Calculated properties

Calculations on scheelite yttrium niobate (+2.4% (001) biaxial strain, out-of-plane dimension fixed) with PBEsol yield an energy relative to the unstrained cell of 15.54 meV/atom and a mean in-plane stress, positive in tension of 7.993 GPa.
Calculations on Ga3PAs2 [I-4m2] (+1.2% biaxial strain in the (001) plane) with r²SCAN yield an energy relative to the unstrained cell of 2.379 meV/atom and a mean in-plane stress, positive in tension of 1.530 GPa.
With PBEsol, we obtain for β-Ga2O3 [C2/m] (+2.4% biaxial strain in the (100) plane) an energy relative to the unstrained cell of 8.555 meV/atom and a mean in-plane stress, positive in tension of 5.353 GPa.
Calculations on delafossite AgAlO2 [R-3m] (-0.75% uniaxial strain along [1-100]) with r²SCAN yield an energy relative to the unstrained cell of 0.636 meV/atom and a uniaxial stress, positive in tension of -2.243 GPa.
Calculations on RbNaCdF6 [P312] (+4.5% shear strain between [11-20] and [0001]) with CHGNet 0.3.0 (machine-learned potential) yield an energy relative to the unstrained cell of 0.929 meV/atom and a shear stress of 0.341 GPa.
Calculations on ordered Sr2Cd0.5Hg0.5As2 [Cm] (-0.5% isotropic strain within the (001) plane) with r²SCAN yield an energy relative to the unstrained cell of 0.404 meV/atom and a mean in-plane stress, positive in tension of -0.449 GPa.
With GFN1-xTB (tight binding), we obtain for SnGe7Si4 [P1] (-1.6% isotropic strain within the (001) plane) an energy relative to the unstrained cell of 5.969 meV/atom and a mean in-plane stress, positive in tension of -2.513 GPa.
With r²SCAN, we obtain for CdN6 [C2] (+2.4% uniaxial strain along [100]) an energy relative to the unstrained cell of 0.707 meV/atom and a uniaxial stress, positive in tension of 0.654 GPa.
With LDA, we obtain for SrTiSi2O7 [Cmcm] (uniaxial strain ε = +1.5% along [001]) an energy relative to the unstrained cell of 2.096 meV/atom and a uniaxial stress, positive in tension of 3.826 GPa.
Calculations on AlB2N3 [Cmc21] (+3% biaxial strain in the (001) plane) with PET-OMat-S (machine-learned potential) yield an energy relative to the unstrained cell of 27.23 meV/atom and a mean in-plane stress, positive in tension of 18.80 GPa.
With GFN1-xTB (tight binding), we obtain for InGaAl4P2As4 [Cm] (+1% isotropic strain within the (100) plane) an energy relative to the unstrained cell of 1.573 meV/atom and a mean in-plane stress, positive in tension of 1.050 GPa.
With optPBE-vdW, we obtain for ordered In0.25Ga0.75P0.75Sb0.25 [P3m1] (+0.8% isotropic strain within the (11-20) plane) an energy relative to the unstrained cell of 1.058 meV/atom and a mean in-plane stress, positive in tension of 0.943 GPa.
Calculations on stannite silver zinc tin sulfide (+1% isotropic strain within the (001) plane) with BEEF-vdW yield an energy relative to the unstrained cell of 0.726 meV/atom and a mean in-plane stress, positive in tension of 0.514 GPa.
With WC, we obtain for B2NP [P3m1] (+3% isotropic strain within the (11-20) plane) an energy relative to the unstrained cell of 26.75 meV/atom and a mean in-plane stress, positive in tension of 15.01 GPa.
Calculations on ordered BeS0.5Se0.5 [P-4m2] (+2% isotropic strain within the (100) plane) with r²SCAN yield an energy relative to the unstrained cell of 7.597 meV/atom and a mean in-plane stress, positive in tension of 3.837 GPa.
With r²SCAN+D3(BJ), we obtain for AgZnPO4 (silver zinc phosphate) [I-4] (-1.6% isotropic strain within the (001) plane) an energy relative to the unstrained cell of 1.073 meV/atom and a mean in-plane stress, positive in tension of -0.751 GPa.
With LDA, we obtain for ZrTiPt2Si2 [P-4m2] (-3% biaxial strain in the (001) plane) an energy relative to the unstrained cell of 23.50 meV/atom and a mean in-plane stress, positive in tension of -7.157 GPa.
With MACE-MPA-0 (machine-learned potential), we obtain for CuAu-ordered copper indium sulfide [P-4m2] (+1% isotropic strain within the (100) plane) an energy relative to the unstrained cell of 1.484 meV/atom and a mean in-plane stress, positive in tension of 1.079 GPa.
With r²SCAN+D3(BJ)-ATM, we obtain for IrN2 (iridium pernitride) [P21/c] (-1.2% isotropic strain within the (010) plane) an energy relative to the unstrained cell of 8.043 meV/atom and a mean in-plane stress, positive in tension of -12.08 GPa.
Calculations on LiIBr2 [P63/mmc] (uniaxial strain ε = -2% along [1-100]) with MACE-MPA-0 (machine-learned potential) yield an energy relative to the unstrained cell of 0.733 meV/atom and a uniaxial stress, positive in tension of -0.383 GPa.
Calculations on BeCu2SnTe4 [I-4] (uniaxial ε_[100] = -2.4%, ε⊥ = 0) with MACE-MPA-0 (machine-learned potential) yield an energy relative to the unstrained cell of 3.393 meV/atom and a uniaxial stress, positive in tension of -1.670 GPa.
With PBEsol, we obtain for BaSrBi10 [C2/m] (+4.5% shear strain between [010] and [100]) (remark: doubtful) an energy relative to the unstrained cell of 2.726 meV/atom.
Calculations on cubic perovskite CsYbCl3 (uniaxial ε_[110] = +2.4%, ε⊥ = 0) with r²SCAN yield an energy relative to the unstrained cell of 2.698 meV/atom and a uniaxial stress, positive in tension of 1.101 GPa.
Calculations on YCuSnSe2S [Cc] (-1.2% isotropic strain within the (100) plane) with SevenNet-l3i5 (machine-learned potential) yield an energy relative to the unstrained cell of 1.754 meV/atom and a mean in-plane stress, positive in tension of -0.987 GPa.